DFT results

Task: estimate the HSE06 result for VRbBr6 (space group C2/m, No. 12) (on the lattice of RbVCl6) (remark: doubtful).
Answer: theoretical smallest direct gap 1.193 eV

Q: What does PBEsol+D3(BJ) give for ordered AlP0.4As0.6 (space group I-4m2, No. 119) (on the lattice of Ga5P2As3)?
A: The theoretical smallest direct gap is 1.445 eV.

Task: estimate the LDA result for AlInHgTe4 (space group I-4, No. 82).
Answer: theoretical smallest direct gap 0.639 eV

Q: What does DD-RSH-CAM give for Al7As2Sb5 (space group R3m)?
A: The theoretical smallest direct gap is 1.048 eV.